| Compound | Symmetry | System | Theory | Result |
|---|---|---|---|---|
| MgLaScCd | F-43m | - | DFT (PBEsol) | electronic density of states near the Fermi level (within about 0.2 eV) 1.220 states/eV per atom; ⟨v_F⟩ 2.470 10⁵ m/s; G_Hill 21.61 GPa; E_Hill 56.84 GPa; second-order elastic constant C11 62.72 GPa; second-order elastic constant C12 45.50 GPa |
| CdHf5 | P4/mmm, No. 123 | ε_[100] = -1%, uniaxial | hybrid DFT (HSE06) | electronic density of states near the Fermi level (within about 0.2 eV) 0.778 states/eV per atom; strain energy 1.096 meV per atom; stress along the uniaxial loading direction (positive for tension) -1.545 GPa |
| Pd3Pt5 | R-3m, No. 166 | - | MS0 | electronic density of states near the Fermi level (within about 0.2 eV) 1.675 states/eV per atom |
| CuTa2Sb3 | P-4m2 | - | LAK | electronic density of states near the Fermi level (within about 0.2 eV) 0.547 states/eV per atom |